Computed values

Sr5In2Bi6 (Pbam) by r²SCAN+rVV10 -> density 6.94 g/cm³, energy above competing phases -18 meV/atom, cohesive energy 3.19 eV/atom, states at Fermi level 0.16 per eV per atom
Sr2PrInTe5 (Cmc21) by r²SCAN+rVV10 (remark: 4f moments left out) -> net moment 0.00 μB per atom
AgCd$_2$AlS$_4$ (I$\bar{4}$2m, No. 121) by r²SCANh -> net moment 0.00 μB per atom
CaNi$_5$Si$_2$ (Immm, No. 71), (100) slab, no spin by DFT-r2SCAN -> surface energy 1.72 J/m²
wolframite-type MgWO$_4$ (P2/c, No. 13) by Boltzmann equation in the hybrid HSE06 -> share of the lattice thermal conductivity that is tunnelling between modes at 300 K by the Boltzmann equation in HSE06 5.48 %, ratio of the best direction's lattice thermal conductivity to the worst's at 300 K by the Boltzmann equation in HSE06 2.01, lattice thermal conductivity in HSE06 at 300 K in the worst direction 4.48 W/(m K), mean width of the phonons, as a share of their frequency, at 300 K by the Boltzmann equation in HSE06 1.75 %, mean lattice thermal conductivity at 300 K by the Boltzmann equation in HSE06 6.49 W/(m K)
Mg2Sn2AsP3 (C2), gap: own, wavelength: 1550, thickness: 500 by r²SCAN with independent particles and r²SCANh's gap -> spread of the onset of absorption between polarisations 0.11 eV, absorption coefficient at 1550 nm 0.00 per μm, limiting solar efficiency of a film 500 nm thick 18.7 %, electronic permittivity by independent particles 8.13
ScTl (P4/mmm, No. 123) by DFT-r2SCAN (remark: the magnetic order is undecided) -> net moment 0.00 μB per atom
NbRh2 (Cmmm) by DFT-r2SCAN -> resistivity at 300 K 21.8 μΩ cm
GaTaO$_4$ (I4$_1$md, No. 109) by r²SCAN+U -> shear modulus 109 GPa, Young's modulus 283 GPa
Th$_2$Hg (I4/mcm, No. 140), (332) slab by r²SCAN+rVV10 -> surface energy 1.33 J/m²
CaCuIn$_2$ (Cmcm, No. 63) by phonons alone in r²SCAN, at 300 K -> mean free path of electrons at 300 K in r2SCAN, with any correction for spin-orbit coupling 14.5 nm, phonon-limited resistivity at 300 K in r2SCAN, with any correction for spin-orbit coupling 14.77 μΩ cm
Ga$_8$BiAs$_7$ (F$\bar{4}$3m, No. 216) by DFT-r2SCAN -> lattice thermal conductivity in its best direction at 300 K by the Boltzmann equation in r2SCAN 18.62 W/(m K), rise in the lattice thermal conductivity in r2SCAN at 300 K with one isotope of each element 1.33 %